crystal & case & functional & remark & initial-state ΔBE(Ga 1s) vs. the Ga mean in the defect-free film [eV] & Ga 1s binding energy shift without final-state effects, relative to the same atom in the absence of the defect [eV] \\
\hline
amorphous Ga-Zn oxide (Ga:Zn = 5:1) & Ga atom (bonded to 6 O; 3.66 Å from the defect) at an O vacancy with one H 2.8 Å away (charge -1; as H on metal; the missing O was bonded to 3 Ga; the metals nearest to the vacant site are Ga at 1.5 Å, Ga at 1.6 Å, Ga at 2.3 Å, Ga at 2.9 Å and Ga at 3.1 Å) & r2SCAN & not checked against measurements; a learned potential made the glass; metals trap two of the electrons; without the cell's charged background, about 0.2 eV higher per unit of positive charge; with the core hole its sign may differ & -0.64 & -0.05 \\
amorphous In-Ga oxide (In:Ga = 1:5) & Ga atom (bonded to 4 O; 3.67 Å from the defect) at an O vacancy with one H 3.0 Å away (charge -1; as H on metal; the missing O was bonded to 3 Ga; the metals nearest to the vacant site are Ga at 1.4 Å, Ga at 1.7 Å, Ga at 2.2 Å, Ga at 3.5 Å and Ga at 3.5 Å) & r2SCAN & not checked against measurements; a learned potential made the glass; metals trap two of the electrons, and in HSE06 such forms are almost never as stable as charge +1; includes a lasting rearrangement of the glass; without the cell's charged background, about 0.2 eV higher per unit of positive charge; with the core hole its sign may differ & 0.18 & -0.12 \\
amorphous In-Ga-Zn-O (In:Ga:Zn = 1:4:1) & Ga atom (bonded to 6 O; 3.10 Å from the defect) at interstitial H (charge -1; as H on metal; nearest metals Ga at 1.6 Å, Ga at 1.8 Å, Zn at 2.8 Å, Ga at 3.1 Å and In at 3.2 Å) & r2SCAN & not checked against measurements; a learned potential made the glass; usually not the lowest form at this charge; without the cell's charged background, about 0.2 eV higher per unit of positive charge; with the core hole its sign may differ & -0.09 & 0.05 \\